First-principles data

Formula & Case & Theory & Remark & Result \\
\hline
chd adsorbed on Ru(10-11) & chd: 1,3-cyclohexadiene & optB88-vdW//rev-vdW-DF2 & the same calculation in rev-vdW-DF2 missed its lab check; some starts fell apart, so it may be short-lived & ΔE_ads (negative for stable adsorption) -2.50 eV; formation energy referenced to gas-phase CH4 and H2 4.01 eV \\
PH3 adsorbed on α-cristobalite SiO2(101) with 4.9 F per nm² & coverage 0.61 per nm², intact & rev-vdW-DF2//r2SCAN+rVV10 & not checked against measurements & binding energy to the surface (negative if bound) -0.21 eV \\